Calculated properties

CsK2 (P63/mmc), (10-10) surface, ending in half a plane of K over 2 K and Cs2K
functional: DFT (r2SCAN)
E_surf: 0.1 J/m2